Crystal & Case & Theory & Remark & Result \\
\hline
ZnMe2 adsorbed on bare α-Al2O3(0001) & associative (non-dissociative) adsorption at 0.73 nm⁻² & r²SCAN+rVV10 & at best metastable, as a reacted form is lower in r2SCAN+rVV10 & minimum C-Al distance between adsorbate C and surface Al 2.22 Å; largest Zn-C bond length change, adsorbed minus free molecule 0.018 Å \\
O vacancy with one H inside, in amorphous GaZnO (cation ratio Ga:Zn = 1:2) & averaged over 4 sites with neighbourhood 1 Ga + 2 Zn & DFT-HSE06 & a learned potential made the glass; not checked against measurements; the RPA puts such levels lower in energy; some of its traps are shallow in r2SCAN, and may ionise in a larger cell & transition level (1-/1+) below Ec -0.32 eV; E_CBM − ε(+1/-1), with any energy-lowering hop made in each charge state -0.51 eV \\